First-principles data

r2SCAN meta-GGA run on Co5Ga4Al (space group P4/mmm) finished: unit cell dimension a = 2.841 Å, cell length c = 14.19 Å, density = 8.708 g/cc, avg. NN distance rNN = 2.458 Å, smallest first-neighbour distance of cobalt = 2.454 Å, maximum distance from Co to its first-shell neighbors = 2.465 Å
DFT (PBEsol) run on Ta5Cd2C3 (space group No. 166) finished: V/N = 14.4 Å³/atom
r2SCAN meta-GGA run on RuPdNi2B2 (space group No. 42), -2.4% isotropic strain within the (010) plane finished: unit cell dimension a = 4.384 Å, unit-cell edge length b = 7.502 Å, cell length c = 7.179 Å, density = 9.748 g/cc, avg. NN distance rNN = 2.185 Å, smallest first-neighbour distance of palladium = 2.272 Å
r2SCAN meta-GGA run on Ti5CuNi2 (space group No. 123) finished: density = 6.113 g/cc, avg. NN distance rNN = 2.637 Å, unit cell dimension a = 6.122 Å, cell length c = 6.092 Å
PBEsol+DMFT run on CaMo2O4 (space group No. 141) finished: largest long-lived d-shell local moment in the paramagnetic state = 1.316 μ_B, maximum short-time (τ = 0) d-shell moment = 1.985 μ_B
HSE06 hybrid DFT run on AlN (aluminum nitride) (space group No. 225), uniaxial [110] strain of -3%, laterally clamped finished: avg. NN distance rNN = 1.985 Å, smallest first-neighbour distance of nitrogen = 1.985 Å, maximum distance from N to its first-shell neighbors = 2.015 Å
PET-MAD-S 1.6 (machine-learned potential) run on LaRhTl4Si2 (space group No. 123) (remark: doubtful: it relaxed to a cell whose proportions differ from the given one's by over 8%) finished: incompressibility = 63 GPa
r2SCAN meta-GGA run on Sn3Ge4Si3 (space group No. 44), -0.75% isotropic strain within the (001) plane finished: E(ε) − E(0) = 1.184 meV/atom, average in-plane normal stress (+ tensile, − compressive) = -0.919 GPa
HSE06+D3 run on Ga5H9 (space group No. 107) finished: strong-absorption edge at α = 10 × 10⁴ cm⁻¹ = 3.864 eV, optical reflectivity at a wavelength of 589 nm = 11.15 %, index of refraction n for 589 nm light = 2.003, imaginary refractive index (589 nm) = 0.000, index of refraction n for 193 nm light = 1.787, imaginary refractive index (193 nm) = 1.333
rVV10 run on C5H3ClN2O2 (space group No. 1), pressurized to 8 GPa finished: lowest zone-center optical phonon frequency (negative if imaginary) = 93.96 cm^-1
HSE06 hybrid DFT run on Nb2As2P (space group No. 8) finished: electronic DOS in a window of about ±0.2 eV centered on the Fermi energy = 0.440 states/eV per atom
DFT (PBEsol) run on TiTaFePt (space group No. 216) finished: net magnetic moment μ = 0.30 Bohr magnetons per atom
HSE06+D3(BJ) run on ReF6 (rhenium hexafluoride) (space group No. 148) finished: calculated Eg = 1.85 eV
r2SCAN meta-GGA run on Sr2UZnO6 (space group No. 225) finished: Hill shear modulus = 50.90 GPa, Young's modulus (Voigt–Reuss–Hill average) = 135.1 GPa, C11 = 199.2 GPa, C12 = 95.32 GPa, C44 = 50.23 GPa
HSE06 hybrid DFT run on SiCP2 (space group No. 31) finished: calculated Eg = 0.40 eV
optB88-vdW run on TaW3Se8 (space group No. 25), -1.6% isotropic strain within the (010) plane (remark: doubtful: the average over energy may be far from the value at the Fermi level itself, and can even change the other way) finished: electronic DOS in a window of about ±0.4 eV centered on the Fermi energy = 0.290 states/eV per atom